When the band of the O-H stretch of hydrogen-bonded OH bonded to Si (one mode per cell) at the reacting site before the step O-Ru(EtCp)* + N2H4 → O-Ru(NHNH2)* + EtCpH (earlier: Ru(EtCp)(dmpd) binds at O-H and loses dmpd as Hdmpd; dmpd = 2,4-dimethylpentadienyl) on Q³ α-cristobalite SiO2(101) surface (4.9 SiOH nm⁻²) (1.6 nm² cell) is calculated with DFT-PBEsol (remark: such values missed their lab check in r2SCAN+rVV10; another conformer than in r2SCAN+rVV10), the harmonic wavenumber is 3264 cm-1.